* H2S adsorption complex on clean Cu(100), undissociated, 0.99 molecules/nm²: r2SCAN+rVV10 shortest bond from adsorbate S to surface Cu 2.34 Å, largest change in S-H bond length on adsorption 0.009 Å